DFT results

formula, case, method, remark, result
In-doped 3C-SiC (F-43m) with 3.7% of the C sites substituted (1.8×10²¹ cm⁻³), "periodic dopants in the neutral charge state, lattice vectors of the r2SCAN-relaxed undoped host, spin-orbit effects omitted", HSE06 on r2SCAN geometries, not checked against measurements, computed mean energy of the second-lowest minority-spin impurity band in the gap (above the valence band edge) 2.35 eV; computed bottom of the second-lowest minority-spin impurity band in the gap (above the valence band edge) 1.86 eV; computed top of the second-lowest minority-spin impurity band in the gap (above the valence band edge) 2.66 eV; filling of the second-lowest minority-spin impurity band in the gap 69 %; share on In of the second-lowest minority-spin impurity band in the gap 29 %; fraction of the second-lowest minority-spin in-gap impurity band localized on the neighbors of In 26 %
3C-SiC (F-43m) with Ga on 3.7% of the C sites (1.8×10²¹ cm⁻³), "periodic array of neutral dopants, at the undoped r2SCAN lattice, no spin-orbit coupling", r2SCAN, not checked against measurements; the valence band edge is ill-defined, computed mean energy of the second-lowest minority-spin impurity band in the gap (above the valence band edge) 1.29 eV; computed bottom of the second-lowest minority-spin impurity band in the gap (above the valence band edge) 0.92 eV; computed top of the second-lowest minority-spin impurity band in the gap (above the valence band edge) 1.68 eV; filling of the second-lowest minority-spin impurity band in the gap 58 %; share on Ga of the second-lowest minority-spin impurity band in the gap 31 %; fraction of the second-lowest minority-spin in-gap impurity band localized on the neighbors of Ga 25 %
4H-SiC (P63mc) with Al on 1.56% of the C sites (7.6×10²⁰ cm⁻³), "periodic array of neutral dopants, site beside 4 Si (hexagonal), at the undoped r2SCAN lattice, site symmetry 3m, no spin-orbit coupling", LAK on r2SCAN geometries, "not checked against measurements; another form is close in energy, and other methods may prefer it", computed mean energy of the second-lowest minority-spin impurity band in the gap (above the valence band edge) 1.49 eV; computed bottom of the second-lowest minority-spin impurity band in the gap (above the valence band edge) 1.23 eV; computed top of the second-lowest minority-spin impurity band in the gap (above the valence band edge) 1.68 eV; filling of the second-lowest minority-spin impurity band in the gap 50 %; share on Al of the second-lowest minority-spin impurity band in the gap 21 %; fraction of the second-lowest minority-spin in-gap impurity band localized on the neighbors of Al 32 %
"hexagonal SiC (4H, P6₃mc) with 3.0×10²¹ Ga atoms/cm³ occupying 6.25% of the C positions", "neutral impurity under periodic boundary conditions, hexagonal-layer site surrounded by 4 Si, site-symmetry group 3m, cell held at the undoped r2SCAN lattice, without spin-orbit coupling", r2SCAN, "not checked against measurements; another form is close in energy, and other methods may prefer it; the valence band edge is ill-defined", computed mean energy of the second-lowest minority-spin impurity band in the gap (above the valence band edge) 0.96 eV; computed bottom of the second-lowest minority-spin impurity band in the gap (above the valence band edge) 0.49 eV; computed top of the second-lowest minority-spin impurity band in the gap (above the valence band edge) 2.47 eV; filling of the second-lowest minority-spin impurity band in the gap 88 %; share on Ga of the second-lowest minority-spin impurity band in the gap 33 %; fraction of the second-lowest minority-spin in-gap impurity band localized on the neighbors of Ga 27 %
"hexagonal SiC (4H, P6₃mc) with 1.0×10²¹ Ga atoms/cm³ occupying 2.08% of the C positions", "neutral impurity under periodic boundary conditions, hexagonal-layer site surrounded by 4 Si, site-symmetry group 3m, cell held at the undoped r2SCAN lattice, without spin-orbit coupling", HSE06 on r2SCAN geometries, "not checked against measurements; another form is close in energy, and other methods may prefer it; the valence band edge is ill-defined", computed mean energy of the second-lowest minority-spin impurity band in the gap (above the valence band edge) 1.36 eV; computed bottom of the second-lowest minority-spin impurity band in the gap (above the valence band edge) 1.28 eV; computed top of the second-lowest minority-spin impurity band in the gap (above the valence band edge) 1.45 eV; filling of the second-lowest minority-spin impurity band in the gap 50 %; share on Ga of the second-lowest minority-spin impurity band in the gap 31 %; fraction of the second-lowest minority-spin in-gap impurity band localized on the neighbors of Ga 26 %
"hexagonal SiC (4H, P6₃mc) with 1.3×10²¹ Bi atoms/cm³ occupying 2.78% of the C positions", "neutral impurity under periodic boundary conditions, hexagonal-layer site surrounded by 4 Si, site-symmetry group 3m, cell held at the undoped r2SCAN lattice, without spin-orbit coupling", HSE06 on r2SCAN geometries, "not checked against measurements; another form is close in energy, and other methods may prefer it; dopant states pin the Fermi level, so the carrier count is an estimate; the valence band edge is ill-defined", computed mean energy of the second-lowest minority-spin impurity band in the gap (above the valence band edge) 0.77 eV; computed bottom of the second-lowest minority-spin impurity band in the gap (above the valence band edge) 0.38 eV; computed top of the second-lowest minority-spin impurity band in the gap (above the valence band edge) 0.990 eV; filling of the second-lowest minority-spin impurity band in the gap 100 %; share on Bi of the second-lowest minority-spin impurity band in the gap 31 %; fraction of the second-lowest minority-spin in-gap impurity band localized on the neighbors of Bi 15 %